| compound | symmetry | theory | theoretical smallest direct gap [eV] |
|---|---|---|---|
| Pb4Cd4S7Se | #8 | PBE0@PBE | 2.972 |